DFT results

1. Bi(OH)2F (space group Pmmn): r2SCAN+D4 ρ_calc 6.76 g/cm3